- Mg3Ni4O8 [R-3m]: PBE+U crystal density 4.82 g/cc